Simulation summary

Q: What does DFT-LDA give for Ti2I5Br [Amm2] (+3% biaxial strain in the (001) plane)?
A: The calculated band gap is 0.19 eV.

Q: What does SevenNet-0+D3(BJ) (machine-learned potential) give for triclinic C10H16O5 [No. 1] (2 GPa)?
A: The volume is 7.5 Å³ per atom.

Q: What does HSE give for BaLaKS3 [Cmcm] (remark: doubtful: the cell's symmetry or starting geometry may have kept it from a lower structure)?
A: The calculated smallest direct gap is 2.944 eV.

Q: What does evGW@r2SCAN give for TlGaCl6 [C2]?
A: The calculated smallest direct gap is 5.379 eV and the median energy of the optical transitions is 11.42 eV.

Task: estimate the GGA-PBEsol result for rhombohedral Ti3VC2N2 [No. 166] (with the lattice vectors of Ti3TaC2N2).
Answer: density of states within about 0.2 eV of the Fermi level 0.436 states/eV per atom

Task: estimate the PET-OMat-S (machine-learned potential) result for tetragonal Ti2Ru3Ni2Al3 [No. 99].
Answer: bulk modulus 180 GPa

Task: estimate the r²SCAN result for rhombohedral HgIn4P4Te [No. 160].
Answer: calculated band gap 0.00 eV

Task: estimate the r²SCAN result for Ga4BAs4Sb [R3m] (on the lattice of Ga4BP4Sb).
Answer: density of states within about 0.2 eV of the Fermi level 0.051 states/eV per atom

Q: What does r²SCAN give for monoclinic In2Si2O7 [No. 11] (uniaxial strain ∥ [100]: +1.5%, transverse dimensions constant)?
A: The mean distance to the nearest neighbour is 1.717 Å, the shortest distance from In to its first shell of neighbours is 2.132 Å and the longest distance from In to its first shell of neighbours is 2.526 Å.

Q: What does HSE06+D3(BJ) give for rhombohedral ZrTeBrI [No. 160]?
A: The volume is 30.3 Å³ per atom.

Task: estimate the PBEsol+D3(BJ) result for CSe [Pnma] (remark: doubtful: it relaxed to a cell whose proportions differ from the given one's by over 8%).
Answer: mean electron effective mass 0.83 electron masses

Task: estimate the GGA-PBEsol result for tetragonal Cr2AgCu [No. 123].
Answer: density 8.591 g/cm³, mean distance to the nearest neighbour 2.527 Å, lattice constant a 3.574 Å, lattice constant c 4.168 Å and mean distance from the Ag site to its 12 nearest neighbours 2.672 Å

Task: estimate the r²SCAN result for orthorhombic Nb4Zn [No. 69] (with the lattice vectors of Nb4Au).
Answer: density of states within about 0.2 eV of the Fermi level 0.907 states/eV per atom

Q: What does GGA-PBEsol give for triclinic Cu2HPO4 [No. 1]?
A: The formation energy is -1.28 eV per atom.

Q: What does r2SCAN+D3(BJ) give for trigonal SiSe2 [No. 164]?
A: The calculated band gap is 0.72 eV.
Experimentally, SiSe2 (phase not stated) has a band gap of 2.4 eV.

Q: What does GGA-PBEsol give for monoclinic La4SeS3O4 [No. 8]?
A: The calculated smallest direct gap is 1.692 eV.

Q: What does SevenNet-l3i5 (machine-learned potential) give for rhombohedral Zr2GaB [No. 166] (-0.5% equibiaxial strain in (11-20))?
A: The energy relative to the unstrained cell is 0.445 meV/atom and the mean in-plane stress, positive in tension is -0.808 GPa.

Q: What does r²SCAN give for rhombohedral Hf2NbCo9 [No. 166] (remark: doubtful: a missing or small moment may come from starting with too little spin, or none)?
A: The formation energy is -0.03 eV per atom.

Q: What does PET-OMat-S (machine-learned potential) give for Zr3Pt4As4 [I-42m]?
A: The shear modulus (Hill average) is 33.89 GPa, the Young's modulus (Hill average) is 91.92 GPa, the elastic constant C11 is 143.0 GPa, the elastic constant C12 is 97.35 GPa, the elastic constant C13 is 87.08 GPa and the elastic constant C33 is 132.7 GPa.

Task: estimate the HSE12s result for hexagonal LuTi3N4 [No. 194].
Answer: bulk modulus 283 GPa

Q: What does r2SCAN+D3(BJ) give for tetragonal Ti2SiSbTe2 [No. 115]?
A: The density is 6.854 g/cm³, the mean distance to the nearest neighbour is 2.812 Å, the lattice constant a is 3.851 Å, the lattice constant c is 8.180 Å and the mean distance from the Sb site to its 8 nearest neighbours is 2.762 Å.

Task: estimate the GGA-PBEsol result for CaHfPb2O6 [P4mm].
Answer: calculated band gap 1.11 eV

Q: What does HISS give for monoclinic CH5NS2 [No. 7] (4 GPa)?
A: The calculated band gap is 2.46 eV.

Task: estimate the r²SCAN result for cubic Se [No. 221] (1.5 GPa).
Answer: density of states within about 0.2 eV of the Fermi level 0.463 states/eV per atom and mean Fermi velocity 16.80 10⁵ m/s